r2SCAN gives Al5C3N in P63/mmc an electronic permittivity by r2SCAN of 6.52. r2SCAN predicts that Rb4SeBr2 in I41/amd has an electronic permittivity by r2SCAN of 2.76. r2SCAN predicts that monoclinic BiIn₂AsS₆ in Cm, #8 has an electronic permittivity by r2SCAN of 8.89. r2SCAN predicts that tetragonal Zn₂OS in I4̄2d, #122 has an electronic permittivity by r2SCAN of 5.16. r2SCAN predicts that hexagonal RbYTe₂ in P6₃/mmc, #194 has an electronic permittivity by r2SCAN of 5.72. r2SCAN predicts that monoclinic Er₃OS₂F₃ in Cc, #9 has an electronic permittivity by r2SCAN of 4.66. r2SCAN predicts that cubic perovskite strontium metagermanate has an electronic permittivity by r2SCAN of 4.28. r2SCAN gives rhombohedral Ag₃AuO₂ in R3̄m, #166 an electronic permittivity by r2SCAN of 7.03. r2SCAN gives tetragonal LiSmSe₂ in I4₁/amd, #141 an electronic permittivity by r2SCAN of 6.47. r2SCAN gives triclinic Li₃TlNb₈O₂₂ in P1, #1 an electronic permittivity by r2SCAN of 5.44. r2SCAN gives rhombohedral Na₃Ag₃W₂O₆F₆ in R3̄, #148 an electronic permittivity by r2SCAN of 3.39. r2SCAN predicts that NaTa3O8 in C2/c has an electronic permittivity by r2SCAN of 4.56. r2SCAN gives triclinic TlIn₃Al₈P₁₂ in P1, #1 an electronic permittivity by r2SCAN of 8.34. r2SCAN gives cubic ordered ZnTe₀.₂₅Se₀.₇₅ in P4̄3m, #215 an electronic permittivity by r2SCAN of 6.80. r2SCAN predicts that monoclinic Cu₂CdGeTe₂Se₂ in C2, #5 has an electronic permittivity by r2SCAN of 13.68. r2SCAN gives monoclinic K₂Y₄Cu₄Se₉ in C2/m, #12 an electronic permittivity by r2SCAN of 7.18. r2SCAN gives triclinic LaCuW₂O₈ in P1̄, #2 an electronic permittivity by r2SCAN of 4.68. r2SCAN predicts that monoclinic ScMoO₄ in C2/m, #12 has an electronic permittivity by r2SCAN of 6.47. r2SCAN gives RbNb3O8 in P21/m an electronic permittivity by r2SCAN of 3.50. r2SCAN gives wurtzite gallium(III) phosphide an electronic permittivity by r2SCAN of 9.16. When GaP (cubic, F-43m) is measured, the electronic permittivity is 9.11. r2SCAN predicts that hexagonal Sb₂Si₃O₉ in P6₃/m, #176 has an electronic permittivity by r2SCAN of 3.23. r2SCAN predicts that orthorhombic cesium fluoroborate (CsBF₄) in Pnma, #62 has an electronic permittivity by r2SCAN of 1.93. r2SCAN predicts that monoclinic Cu₂GaAlSe₂S₂ in C2, #5 has an electronic permittivity by r2SCAN of 7.32. r2SCAN gives tetragonal RbSr₂Nb₃O₁₀ in P4/mbm, #127 an electronic permittivity by r2SCAN of 4.20. r2SCAN gives orthorhombic indium orthovanadate an electronic permittivity by r2SCAN of 3.86. r2SCAN gives trigonal Ag₂InAlO₄ in P3̄m1, #164 an electronic permittivity by r2SCAN of 5.22. r2SCAN predicts that trigonal NaAg₂SbS₄ in P3₂21, #154 has an electronic permittivity by r2SCAN of 5.90. r2SCAN gives tetragonal Cs₃Ca₂Cl₇ in I4/mmm, #139 an electronic permittivity by r2SCAN of 2.57. r2SCAN predicts that Ta3TeI3Br4 in P3m1 has an electronic permittivity by r2SCAN of 7.03. r2SCAN gives monoclinic YSc₃O₆ in P2₁/m, #11 an electronic permittivity by r2SCAN of 4.51. r2SCAN predicts that half-Heusler ScRhTe has an electronic permittivity by r2SCAN of 14.94. r2SCAN gives tetragonal YAgTe₂ in P4̄2₁m, #113 an electronic permittivity by r2SCAN of 9.56.